Crystal  Space group  Case  Method  Remark  Result
the reaction SiHI2* → SiI2* + H* on Co/Si-terminated CoSi2(110)  -  -  RPBE//rev-vdW-DF2  -  activation energy from the adsorbed reactant 0.07 eV
AlF3⁺ + C2H4 + 2e⁻ channel in electron ionization of gas-phase AlF3(C2H4)  -  -  B2GP-PLYP-D3(BJ)//ωB97X-D3(BJ)  not checked against measurements  thermochemical threshold at 0 K 15.06 eV
reaction 3 CoSi2(s) + [CoCl2]2(g) → 5 CoSi(s) + SiCl4(g)  -  -  optB88-vdW//rev-vdW-DF2  this method missed its lab check, putting depositions too far uphill  electronic contribution to the reaction energy -5.68 eV; ΔG_rxn (200 °C, each gas at 1 bar) -5.19 eV; ΔG_rxn (300 °C, each gas at 1 bar) -5.10 eV; ΔG_rxn (400 °C, each gas at 1 bar) -5.00 eV
MoOCl4 adsorbed on Mo(321)  -  -  rev-vdW-DF2  this method missed its lab check  adsorbate binding energy (negative = attractive) -6.87 eV; formation energy taking Mo(s), HCl(g), H2O(g) and H2(g) as the reference states -7.66 eV
gas-phase dissociative electron attachment e⁻ + 4-FC6H4NH2 → C6H6N⁻ (SMILES Nc1cc[c]cc1) + F  -  parent molecule: 4-fluoroaniline  CCSD(T)//ωB97X-D3(BJ)  not checked against measurements  thermochemical threshold at 0 K 4.34 eV
α-germanium telluride  R3m  Ta_Ge, each chemical potential set to the energy per atom of the pure element  rev-vdW-DF2 with HSE06 band edges  not checked against measurements  ΔHf (EF = E_VBM + Eg/2) 1.81 eV; ground-state defect charge for EF − EV = Eg/2 1 e
CoCp2 adsorbed on bare Ge(100), with buckled dimers (p(2×2))  -  coverage 0.78 per nm², intact  rev-vdW-DF2//r2SCAN+rVV10  the same calculation in r2SCAN+rVV10 missed its lab check; partly dissociated, with a bond stretched by over 18%; a dense layer's value rather than a lone molecule's  electronic adsorption energy ΔE_ads, exothermic negative -1.25 eV
tetragonal (P42/nmc) Hf0.5Zr0.5O2 with Y on 3.12% of the cation sites, Sc on 3.12% of the cation sites and compensating vacancies on 1.56% of the O sites  -  stress-free, one quasi-random Hf15Zr15YScO63 cell  r2SCAN+rVV10  not checked against measurements  VRH bulk modulus 193 GPa; shear modulus (Voigt–Reuss–Hill average) 65 GPa